Computed values

With r2SCAN ΔSCF on HSE06 geometries, we obtain for a Ge atom (bonded to 3 Si at 2.40 to 2.49 Å; 2.1 Å from the defect's centre; 7.8 Å into the Si0.5Ge0.5 from the other interface) at a Si vacancy (charge -1; spin moment 1 μB; 7.7 Å into the Si0.5Ge0.5 from the interface) in a stack of coherently strained Si0.5Ge0.5 on (001) silicon (remark: atoms' shifts narrowly missed their lab check; one small model of the interface; the mean of any spin-split line) a change in the same atom's Ge 2p binding energy on introducing the defect of -0.86 eV. With r2SCAN ΔSCF on HSE06 geometries, we obtain for a Ge atom (bonded to 4 O at 1.71 to 1.91 Å; 3.2 Å from the defect's centre; 3.2 Å into the amorphous GeO2 from the interface) at an O vacancy (charge 0; 4.9 Å into the amorphous GeO2 from the interface) in a stack of GeO2 on Ge(001) (remark: atoms' shifts narrowly missed their lab check; one small model of the interface; atoms move off their sites; without the defect, a final state kept from drawing electrons into an empty level; a final state kept from drawing electrons into an empty level; not converged with the cell's size) a change in the same atom's Ge 2p binding energy on introducing the defect of -0.04 eV. Calculations on a Ge atom (bonded to 3 Si at 2.38 to 2.41 Å and 1 Ge at 2.43 Å; 4.8 Å from the defect's centre; 6.2 Å into the Si0.75Ge0.25 from the interface) at interstitial H (charge -1; 8.7 Å into the Si0.75Ge0.25 from the interface) in a stack of SiO2 on (001)-oriented Si0.75Ge0.25 strained to match the silicon lattice with PBEsol ΔSCF on HSE06 geometries (remark: atoms' shifts narrowly missed their lab check; one small model of the interface; the alloy is an ordered stand-in) yield a Ge 2p XPS chemical shift relative to the average binding energy inside defect-free Si0.75Ge0.25 of -0.30 eV, an initial-state (IS) core-level shift ΔEIS of Ge 2p, with the mean binding energy inside the defect-free Si0.75Ge0.25 taken as zero of -0.30 eV and a screening contribution to the Ge 2p core-level shift, referenced to the average inside the Si0.75Ge0.25 without the defect of 0.00 eV. Calculations on the (Ge_Zr–Ge_Zr) defect complex in baddeleyite (zirconia) (charge 0, atom: Ge with 6 O at 1.87 to 2.28 Å, part of the defect) with PBEsol ΔSCF on r2SCAN geometries (remark: such values missed their lab check) yield a ΔEB(Ge 2p) relative to Ge_Zr (q = 0) of -0.09 eV. Calculations on the (F_O–Ge_Y) defect complex in bixbyite yttrium oxide (charge 0, on the Y site with 6 O at 2.28 Å, atom: Ge with 3 O at 1.95 to 2.04 Å, part of the defect) with HSE06 ΔSCF on r2SCAN geometries (remark: such values missed their lab check) yield a ΔEB(Ge 2p) relative to Ge_Y (q = +1) of -1.49 eV. With HSE06 ΔSCF on r2SCAN geometries, we obtain for the (Ge_Ga–In_Ga) defect complex in beta-gallium oxide (#12) (charge +1, on the Ga site with 4 O at 1.84 to 1.87 Å and the Ga site with 6 O at 1.94 to 2.07 Å, atom: Ge with 4 O at 1.76 to 1.78 Å, part of the defect) (remark: such values missed their lab check) a ΔEB(Ge 2p) relative to Ge_Ga (q = +1) of -0.01 eV.